DFT results

ωB97M-V/SMD//B3LYP-D4 run on F⁻-induced Ti–O bond scission in the TiO2 model cluster Ti(OH)3-OTi(OH)3 in water, no further explicit waters, etchant at 1 mol/L, a path on which the metal first binds the new group (remark: this method missed its lab check; the metal has fewer neighbors than in many solids, so may react far more easily than its film; the metal may hold too few waters; with so few waters the barrier may be far off; ωB97M-V's barriers on metals are below measured ones; forms with a further bridge, which can be much lower, were left out) finished: largest free energy barrier at 25 °C measured from the reactants or any preceding minimum = 45.0 kJ mol⁻¹, log10(k_Eyring/s⁻¹) per bond at 25 °C with 1 mol/L etchant = 4.9